DFT results

1. Ti3Al2 in R-3m: r2SCAN meta-GGA net magnetic moment 0.30 μB/atom
2. Ca2TeI2 in R-3m: AK13 mean electronic relative permittivity 3.860, long-wavelength refractive index (mean over directions) 1.965, birefringence (extraordinary less ordinary index) -0.104
3. α-CO in P2_13, cubic: HSE06+D3 calculated smallest direct gap 8.044 eV
4. Al3 Au1 Mg2 in R-3m, rhombohedral: DFT (PBEsol) lowest optical phonon at the zone centre (negative if imaginary) 64.71 cm⁻¹